1. LaHfNbO5 (Pca2_1, orthorhombic): r²SCAN volume 14 Å³ per atom
2. Mn2Au (I4/mmm): r²SCAN net magnetic moment 0.0 μB per atom